DFT results

Compound, Symmetry, Case, Functional, Formation energy E_f of the most favorable As–Ga swap defect [eV]
CuAu-ordered GaAlAs2, P-4m2, elements: As and Ga, DFT (r2SCAN), 3.25